RuGa2 [Fddd, #70], (100) plane strained biaxially by -2% by r2SCAN => energy relative to the unstrained cell 13.96 meV/atom, mean in-plane stress, positive in tension -8.266 GPa
NaLi2AgI4 [I-42m, #121], ε_[110] = -1.5%, uniaxial by PBEsol => energy relative to the unstrained cell 0.215 meV/atom, uniaxial stress, positive in tension -0.133 GPa
KSnH [Ama2, #40], (001) plane strained biaxially by -1% by r2SCAN => energy relative to the unstrained cell 0.670 meV/atom, mean in-plane stress, positive in tension -0.388 GPa
Cd2HgS2Te [Imm2, #44], (010) plane strained biaxially by +3% by PET-OMat-S (machine-learned potential) => energy relative to the unstrained cell 12.30 meV/atom, mean in-plane stress, positive in tension 2.207 GPa
Sn2GeSi [Pmm2, #25], ε_[010] = -1.5%, uniaxial by SevenNet-0 (machine-learned potential) (remark: doubtful: it relaxed to a cell whose proportions differ from the given one's by over 8%) => energy relative to the unstrained cell 0.810 meV/atom, uniaxial stress, positive in tension -0.567 GPa
zinc-blende boron monophosphide [F-43m, #216], -3% biaxial strain parallel to (110), zero out-of-plane strain by PET-OMat-S (machine-learned potential) => energy relative to the unstrained cell 28.45 meV/atom, mean in-plane stress, positive in tension -13.81 GPa
SiGe [P21, #4], ε_[100] = -1%, uniaxial by r2SCAN => energy relative to the unstrained cell 1.173 meV/atom, uniaxial stress, positive in tension -1.910 GPa
GaBP2 [R3m, #160], (10-10) plane strained biaxially by +0.5% by MACE-MPA-0 (machine-learned potential) => energy relative to the unstrained cell 0.475 meV/atom, mean in-plane stress, positive in tension 0.958 GPa
Mn2RhB2 [Cmmm], +3% shear strain between [010] and [001] by SevenNet-0 (machine-learned potential) => energy relative to the unstrained cell 0.826 meV/atom, shear stress 0.907 GPa
KMg4Sb3 [R-3m, #166], +3% biaxial strain parallel to (0001), zero out-of-plane strain by MACE-MPA-0+D3(BJ) (machine-learned potential) => energy relative to the unstrained cell 13.48 meV/atom, mean in-plane stress, positive in tension 2.311 GPa
barium nickel trioxide (BaNiO3) [P63mc, #186], ε_[1-100] = +2.4%, uniaxial by MACE-MPA-0 (machine-learned potential) => energy relative to the unstrained cell 3.549 meV/atom, uniaxial stress, positive in tension 3.493 GPa
LaLuO3 [Pnma], +2% uniaxial strain along [100] by PET-OMat-S (machine-learned potential) => energy relative to the unstrained cell 3.504 meV/atom, uniaxial stress, positive in tension 3.853 GPa